Computed values

With r2SCAN, we obtain for SrPt3Al5 in Cmcm an ε″ (interband, 0.5 eV) of 74, an ε″ (interband, 0.75 eV) of 48, an ε″ (interband, 1 eV) of 30, an ε″ (interband, 1.25 eV) of 27, an ε″ (interband, 1.5 eV) of 23 and an ε″ (interband, 2 eV) of 11.
With r2SCAN+rVV10, we obtain for AsNi₅Se₂ in I4/mmm an ε″ (interband, 3 eV) of 5.4 and an ε″ (interband, 5 eV) of 8.6.
Calculations on GeIrSn₃ in C2/m with r2SCAN yield an ε″ (interband, 3 eV) of 22 and an ε″ (interband, 5 eV) of 9.0.
Calculations on Sc4Rh2CuIn in R-3m with r2SCAN yield an ε″ (interband, 0.5 eV) of 87, an ε″ (interband, 0.75 eV) of 49, an ε″ (interband, 1 eV) of 22, an ε″ (interband, 1.25 eV) of 11, an ε″ (interband, 1.5 eV) of 7.9 and an ε″ (interband, 2 eV) of 6.4.
Calculations on Au₂Rh₂Y₅ in Cmce with r2SCAN yield an ε″ (interband, 3 eV) of 12 and an ε″ (interband, 5 eV) of 5.0.
Calculations on CGaRuSc₂ in P4/mmm with r2SCAN yield an ε″ (interband, 3 eV) of 16 and an ε″ (interband, 5 eV) of 8.9.
Calculations on Zr2AuN in Cmcm with r2SCAN yield an ε″ (interband, 3 eV) of 12 and an ε″ (interband, 5 eV) of 8.9.
Calculations on DyH2 in Fm-3m with r2SCAN yield an ε″ (interband, 0.5 eV) of 0.00, an ε″ (interband, 0.75 eV) of 0.00, an ε″ (interband, 1 eV) of 0.00, an ε″ (interband, 1.25 eV) of 0.00, an ε″ (interband, 1.5 eV) of 0.00 and an ε″ (interband, 2 eV) of 0.08.
With r2SCAN, we obtain for Zn2InAl in R-3m an ε″ (interband, 0.5 eV) of 135, an ε″ (interband, 0.75 eV) of 74, an ε″ (interband, 1 eV) of 33, an ε″ (interband, 1.25 eV) of 27, an ε″ (interband, 1.5 eV) of 29 and an ε″ (interband, 2 eV) of 40.
Calculations on MoW in P4/nmm with r2SCAN yield an ε″ (interband, 3 eV) of 24 and an ε″ (interband, 5 eV) of 26.
With r2SCAN, we obtain for MoRhPt3 in Cm an ε″ (interband, 3 eV) of 25 and an ε″ (interband, 5 eV) of 6.6.
Calculations on Al₃Pd₂Pt₃ in Immm with r2SCAN yield an ε″ (interband, 3 eV) of 9.2 and an ε″ (interband, 5 eV) of 6.4.